r²SCAN with HSE06 band edges predicts that Nb5Te4 on Si(110) (remark: this method failed its lab check) has a φ<sub>Bn</sub> of 0.43 eV and a φ<sub>Bp</sub> of 0.69 eV. r²SCAN with HSE06 band edges predicts that a K/BP(001) Schottky junction (remark: this method failed a lab check: a barrier's change between two contacts on one III–V crystal; this method failed a lab check: a barrier's change between two nitrides or other such compounds on Si or Ge) has a φ<sub>Bn</sub> of 1.60 eV and a φ<sub>Bp</sub> of 0.34 eV.